Simulation summary

formula & space group & theory & calculated bandgap energy [eV] \\
\hline
Sr3BO5 & I4/mcm & DFT-HSE06 & 0.4 \\